Q: What does TASK give for O vacancy close to the GaN(0001)/Al2O3 interface (GaN(000-1)/a-Al2O3, N face, interface 2, 4.7 Å into a-Al2O3, site coordinated by 3 Al) (remark: one site in one model; includes a wider rearrangement of the stack; a lower structure may be missing; the same calculation in HSE06 missed its lab check)?
A: The transition level above valence band of GaN (+2/+1) is 2.26 eV.